First-principles data

- NbWMo2S8 (Pmm2): rev-vdW-DF2 density of states within about 0.4 eV of the Fermi energy 0.244 states/eV per atom
- CoHg3O4 (Cm): LDA density of states within about 0.4 eV of the Fermi energy 0.401 states/eV per atom, maximum local spin moment 1.625 μB
- Si7C4Ge3 (R3m): LDA density of states within about 0.4 eV of the Fermi energy 0.230 states/eV per atom
- W3MoSi8 (P2/m), -3.6% biaxial strain in the (010) plane: vdW-DF-cx density of states within about 0.4 eV of the Fermi energy 0.092 states/eV per atom
- cobalt pentlandite (Co9S8), -3% axial strain in the [001] direction: PBEsol density of states within about 0.4 eV of the Fermi energy 0.397 states/eV per atom, strain energy per atom 8.942 meV/atom, σ (uniaxial, tension positive) -7.306 GPa
- Hf3NbO8 (Pm-3m): r2SCAN (remark: doubtful) density of states within about 0.4 eV of the Fermi energy 0.332 states/eV per atom
- RbYCr2O6 (P4/mmm), non-spin-polarized: r2SCAN density of states within about 0.4 eV of the Fermi energy 0.633 states/eV per atom
- CuAl5 (P-3m1): PBE density of states within about 0.4 eV of the Fermi energy 0.370 states/eV per atom
- NbSiC2 (P3m1): r2SCAN density of states within about 0.4 eV of the Fermi energy 0.277 states/eV per atom
- AlB2Sb3 (P-6m2): PBE+D3(BJ) density of states within about 0.4 eV of the Fermi energy 0.331 states/eV per atom
- NbWHf2O8 (Cm), with the lattice vectors of NbWTi2O8: r2SCAN+D3(BJ)-ATM density of states within about 0.4 eV of the Fermi energy 0.147 states/eV per atom
- HfTi4Se10 (P-3m1), -1.5% axial strain in the [1-100] direction: optB88-vdW density of states within about 0.4 eV of the Fermi energy 0.288 states/eV per atom
- Ti8Al2C3N3 (P-3m1): PBE (remark: doubtful: the average over energy may be far from the value at the Fermi level itself, and can even change the other way) density of states within about 0.4 eV of the Fermi energy 0.446 states/eV per atom
- HfVN2 (P4/mmm), FM: LDA density of states within about 0.4 eV of the Fermi energy 0.703 states/eV per atom, spin polarisation near the Fermi level 28.50 %
- TaW3S4Se4 (P3m1): PBEsol (remark: doubtful) density of states within about 0.4 eV of the Fermi energy 0.192 states/eV per atom
- W2C (Pbcn): WC density of states within about 0.4 eV of the Fermi energy 0.475 states/eV per atom
- Al2NP (P3m1): rev-vdW-DF2 density of states within about 0.4 eV of the Fermi energy 0.189 states/eV per atom
- Hf3WSi8 (Amm2), with the lattice vectors of Ti3WSi8: r2SCAN+D3(BJ)-ATM density of states within about 0.4 eV of the Fermi energy 0.333 states/eV per atom
- Hf3Mo3C4Si2 (P-3m1): PBE density of states within about 0.4 eV of the Fermi energy 0.464 states/eV per atom
- Fe (iron) (I4/mmm), ε_biax = +2.4% in the (001) plane: LDA density of states within about 0.4 eV of the Fermi energy 1.587 states/eV per atom, maximum local spin moment 1.210 μB; vs observed: unstrained Fe (γ (fcc), Fm-3m): ordered moment 0.7 μB (for Fe, approximate, metastable γ-Fe at low temperature)
- CuIn2Al3O8 (Cm), -0.8% biaxial strain in the (001) plane: LDA density of states within about 0.4 eV of the Fermi energy 0.112 states/eV per atom, maximum local spin moment 0.048 μB
- NaCl-type indium antimonide: LDA density of states within about 0.4 eV of the Fermi energy 0.609 states/eV per atom
- AuInFe4Se8 (F-43m): PBEsol density of states within about 0.4 eV of the Fermi energy 0.879 states/eV per atom, spin polarisation near the Fermi level -64.62 %, maximum local spin moment 0.896 μB
- TaNbC (P2/m): PBE density of states within about 0.4 eV of the Fermi energy 0.388 states/eV per atom, energy relative to the Pm ordering 1.214 meV/atom